Task: estimate the HSE06 result for potassium trisulfide (100) (Cmc21) (3.6 Å thick).
Answer: surface energy γ 0.26 J/m^2

Task: estimate the EAM (force field) result for MgAgCu2 (I4/mmm).
Answer: softest optical mode frequency at q = 0 (negative if unstable) 122.2 1/cm

Task: estimate the r²SCAN result for a neutral Al interstitial in Ga3Al3PAs5 (Pm) (relative to the pure elements, supercell of 24 atoms) (remark: doubtful).
Answer: defect formation energy 3.07 eV

Task: estimate the r²SCAN result for a neutral Sn-on-Ti antisite in TiRh2Sn (I4/mmm) (32-atom cell) (remark: doubtful: the average over energy may be far from the value at the Fermi level itself, and can even change the other way).
Answer: N(E) within ~0.4 eV of E_F 0.536 states/eV per atom

Q: What does SevenNet-l3i5 (machine-learned potential) give for Li18Th9As16Se2 (C2/m) (near pair)?
A: The pair interaction energy (negative = attractive) is 0.117 eV.

Q: What does PBEsol+DMFT give for CrMo2CN2 (11-20) (P-6m2) (4.2 Å thick)?
A: The max. long-lived d moment (PM state) is 0.744 μ_B, the largest instantaneous d-shell magnetic moment is 2.096 μ_B and the quasiparticle mass enhancement is 1.352.

Q: What does PBEsol give for the (100) surface of MnGe4Se5 (I4) (8.7 Å film)?
A: The surface energy γ is 0.38 J/m^2.

Task: estimate the HSEsol result for substitutional N on the O site (next to 1 H and 1 Se) in potassium hydrogen selenite (P-1) (1/12 substitution).
Answer: computed largest gap near E_F 2.938 eV, computed ε(lowest unoccupied) − ε(highest occupied) 2.424 eV, total spin magnetic moment of the cell 1 μ_B and maximum spin magnetic moment on a single atom 0.601 μ_B